Simulation summary

When perovskite SrTiO3 with 4 Ba for Sr in 8 formula units (one quasi-random cell, (110) film at 0% biaxial strain, space group Cc, pseudocubic axes a ≤ b) is calculated with DFT (PBEsol) (remark: not checked against measurements; for one orientation of the dopants; omits the quantum motion that keeps real SrTiO3 non-polar; includes local shifts around the defects), the mean Ti polar displacement ⟨u$_a$⟩ is 0.077 Å, the mean Ti polar displacement along the b axis is 0.077 Å and the mean Ti polar displacement along the c axis is 0.077 Å.